DFT results

rev-vdW-DF2 run on adsorbed HI on NiSi(111) (mixed Ni/Si termination, I precoverage 6.0 nm⁻²), surface cell area 1.16 nm² (remark: an adsorbed state may be short-lived) finished: I–H bond distance in the adsorbate = 1.65 Å